Calculated properties

According to r²SCAN+SOC, tetragonal Cu2PdZn4 (I4/mmm) has an energy of formation of -0.17 eV/atom.